TaMoSe₄ in P-6m2 / PBE (remark: doubtful: it includes the strain energy of another functional's geometry) / enthalpy of formation -0.72 eV/atom